DFT-PBEsol predicts that LaLuSbBi (R3m) has an E_f of -1.02 eV atom⁻¹.